Simulation summary

## Ba2AgGaN [P21/m]
r2SCAN+rVV10 results
electrons per atom (filled shells, Ba 5p): 5.9
band centre from the Fermi level (filled shells, Ba 5p): -13.71 eV
electrons per atom (filled shells, Ag 4d): 9.8
band centre from the Fermi level (filled shells, Ag 4d): -5.00 eV
electrons per atom (filled shells, Ga 4s): 1.5
band centre from the Fermi level (filled shells, Ga 4s): -5.75 eV